DFT results

Q: What does r2SCAN+rVV10 give for a surface Zr atom (bonded to 6 O; 1.3 Å below the adsorbate-free surface's top heavy atom) beside intact adsorbed AlMe2Cl on OH-terminated m-ZrO2(-111) (4.5 bridging OH nm⁻²) (coverage 0.75 per nm²) (remark: partly dissociated, with a bond stretched by over 18%; a bond of the surface opens)?
A: The shortest bond length Zr-O is 2.00 Å and the longest bond length Zr-O is 2.33 Å.